Simulation summary

Crystal & Space group & Case & Method & Result & measured \\
\hline
Au & - & - & r²SCAN & a-axis lattice constant 4.127 angstrom; density 18.62 g/cc; mean nearest-neighbour (NN) spacing 2.918 angstrom & a = 4.079 Å (fcc, 298 K, X-ray diffraction), density 19.29 g/cm³ (fcc, 293 K) \\
Ge2SnSiO8 & Pm, #6 & -0.5% biaxial strain in the (001) plane & GGA-PBEsol & a-axis lattice constant 4.424 angstrom; cell parameter along the b axis 2.911 angstrom; lattice constant c 9.015 angstrom; density 6.008 g/cc; mean nearest-neighbour (NN) spacing 1.867 angstrom; shortest Ge–neighbor distance in the first coordination shell 1.889 angstrom & - \\